Computed values

Crystal	Symmetry	System	Functional	Remark	Result
hexagonal zirconium (Zr)	No. 194	Mn dissolved	optB86b-vdW on r2SCAN geometries	the same calculation in r2SCAN missed its lab check	equilibrium activation energy of diffusion as an interstitial, from its most stable site 0.78 eV
hexagonal tantalum(III) nitride (TaN)	No. 189	Rh dissolved, element-rich limits at μ$_{i}$ = μ$_{i}$(pure element) or where a vacancy formation energy reaches zero, other compounds neglected	PBEsol on r2SCAN geometries	not checked against measurements; may not be converged with the cell's size; this route is in doubt	equilibrium activation energy of diffusion as an interstitial, from its most stable site (Ta-rich) 6.19 eV; equilibrium activation energy of diffusion as an interstitial, from its most stable site (N-rich) 8.87 eV
RhSi	Pnma	dissolved Cr, rich limits set by the pure elements or spontaneous vacancies, ignoring other compounds	optB86b-vdW on r2SCAN geometries	not checked against measurements	equilibrium activation energy of diffusion as an interstitial, from its most stable site (Rh-rich) 2.79 eV; equilibrium activation energy of diffusion as an interstitial, from its most stable site (Si-rich) 4.14 eV
Ta2C	P-3m1	dissolved Nb, rich limits set by the pure elements or spontaneous vacancies, ignoring other compounds	RPBE on r2SCAN geometries	not checked against measurements; a lower, disordered structure isn't counted; this route is in doubt	equilibrium activation energy of diffusion as an interstitial, from its most stable site (Ta-rich) 10.48 eV; equilibrium activation energy of diffusion as an interstitial, from its most stable site (C-rich) 11.47 eV
cubic nickel disilicide (NiSi$_{2}$)	No. 225	Li dissolved, element-rich limits at μ$_{i}$ = μ$_{i}$(pure element) or where a vacancy formation energy reaches zero, other compounds neglected	RPBE on r2SCAN geometries	not checked against measurements	equilibrium activation energy of diffusion as an interstitial, from its most stable site (Ni-rich) 3.87 eV; equilibrium activation energy of diffusion as an interstitial, from its most stable site (Si-rich) 3.40 eV
hexagonal dipalladium silicide (Pd$_{2}$Si)	No. 189	Zn dissolved, element-rich limits at μ$_{i}$ = μ$_{i}$(pure element) or where a vacancy formation energy reaches zero, other compounds neglected	RPBE on r2SCAN geometries	not checked against measurements; this route is in doubt	equilibrium activation energy of diffusion as an interstitial, from its most stable site (Pd-rich) 4.65 eV; equilibrium activation energy of diffusion as an interstitial, from its most stable site (Si-rich) 3.37 eV
cubic zirconium(III) nitride (ZrN)	No. 225	Sb dissolved, element-rich limits at μ$_{i}$ = μ$_{i}$(pure element) or where a vacancy formation energy reaches zero, other compounds neglected	r2SCAN	not checked against measurements	equilibrium activation energy of diffusion as an interstitial, from its most stable site (Zr-rich) 9.09 eV; equilibrium activation energy of diffusion as an interstitial, from its most stable site (N-rich) 10.42 eV
Ta	Im-3m	dissolved Li	PBEsol on r2SCAN geometries	the same calculation in r2SCAN missed its lab check; this route is in doubt	equilibrium activation energy of diffusion as an interstitial, from its most stable site 2.51 eV
Ti	P63/mmc	dissolved Li	RPBE on r2SCAN geometries	the same calculation in r2SCAN missed its lab check; this route is in doubt	equilibrium activation energy of diffusion as an interstitial, from its most stable site 2.02 eV